First-principles data

Compound & Space group & System & Functional & Remark & max. atomic spin moment m$_s$ [Bohr magnetons] \\
\hline
rhombohedral lanthanum gallium oxide & - & Nb atom occupying a La lattice site, substituted fraction x = 1/6 & DFT-r2SCAN & doubtful & 1.200 \\
Sr$_3$MnN$_3$ & Cmcm & - & r²SCAN+rVV10 & - & 1.656 \\
Ag$_3$MnF$_7$ & Cm & - & HSE03 & - & 2.691 \\
Ba$_8$Te$_4$PS$_{15}$ & Cm & - & r²SCAN+rVV10 & - & 0.338 \\
TiCr$_2$TeS$_5$ & Cm & - & DFT-HSE06 & - & 2.858 \\
rock salt neptunium mononitride(0 0 1) surface & - & thickness t = 14.4 Å & DFT (LDA) & doubtful: differences from other cells or methods may come from unequal k-meshes, smearings or other settings & 2.683 \\
NaCrSe$_2$(11$\bar{2}$0) surface & R3m & thickness t = 7.4 Å & HSE03 & - & 3.250 \\
SrBi$_2$S$_4$ & Cmcm & As atom occupying a S lattice site (next to 4 Bi), 12.5% As doping & DFT-HSE06 & doubtful & 0.612 \\
NiWO$_4$ (nickel tungsten oxide) & P2$_1$/c & (0 1 0) face, thickness t = 4.7 Å & DFT-r2SCAN & - & 1.673 \\
Li3CeBi2 & C2/m & - & HISS & - & 1.005 \\
SrNi$_2$F$_6$ & P$\bar{3}$1m & - & DFT-PBEsol & - & 1.675 \\
PrAlO$_3$ (praseodymium orthoaluminate) & R$\bar{3}$c & - & DFT-r2SCAN & - & 1.845 \\
CsVS3 & - & (100) film, about 10 Å thick (on the ordered crystal's own axes), with O for the outermost S & DFT-r2SCAN & - & 1.348 \\
LaCoGeN(1 0 0) surface & P4/nmm & thickness t = 3.8 Å & HISS & - & 1.857 \\
europium stannate pyrochlore & - & - & DFT-HSE06 & - & 5.969 \\
Cu$_3$V$_2$O$_8$ (copper(II) orthovanadate) & - & slab cut parallel to the (001) plane, slab thickness of about 12 Å & DFT-HSE06 & doubtful & 0.762 \\
Na$_6$Ag$_6$Mn$_6$Te$_{11}$S & P31m & - & LDA+U & not the ground state & 4.512 \\
RaMnTeO$_6$ & P312 & neutral O vacancy, periodic cell with 27 atoms & r²SCAN+rVV10 & doubtful: the result may have an error that comes from the set-up or the analysis & 2.644 \\
Na2UF6 & P-3 & - & r²SCAN-L & - & 1.986 \\
CuHgF$_5$ & P$\bar{1}$ & Cd atom occupying a Hg lattice site, substituted fraction x = 1/4 & DFT-PBEsol & - & 0.904 \\
Pt$_2$NiCu$_3$ & C2/m & Fe atom occupying a Pt lattice site, substituted fraction x = 1/12 & WC & - & 3.045 \\
Cs$_2$TlTiCl$_6$ & R$\bar{3}$ & neutral Cs vacancy, periodic cell with 30 atoms & r²SCAN+rVV10 & doubtful: the run may have ended in a false, metastable or unconverged electronic or spin state & 0.849 \\
TaMoSe$_2$Te$_2$ & P3m1 & - & rVV10 & doubtful & 0.154 \\
Sn$_2$NiF$_6$(10$\bar{1}$0) surface & P$\bar{3}$ & thickness t = 15.2 Å & DFT-HSE06 & - & 1.802 \\
CaLaFeSnO$_6$ & Pc & - & DFT-r2SCAN & not the ground state & 4.061 \\
CsNiC2N2Cl & I4/mmm & Au substituting for Ni (next to 4 C), 1 in 4 & DD-r²SCANH & - & 1.737 \\
CsVSSe$_2$(0 1 0) surface & P$\bar{1}$ & thickness t = 6.6 Å & DFT-PBEsol & - & 0.000 \\
MgMnIn4S8 & R3m & - & SCAN+rVV10 & not the ground state & 4.414 \\
LiIrF$_6$ & R$\bar{3}$ & - & DFT-HSE06 & - & 1.391 \\
ordered Hf$_{0.5}$Ti$_{0.5}$Br$_3$ & P$\bar{3}$1m & - & PBEsol+SOC & doubtful & 0.415 \\
SrVZnF$_6$(11$\bar{2}$0) surface & P312 & thickness t = 5.4 Å & r²SCAN+rVV10 & - & 2.317 \\
NpI$_3$ (neptunium(III) iodide) & Cmcm & - & HSE06+D3(BJ) & - & 3.880 \\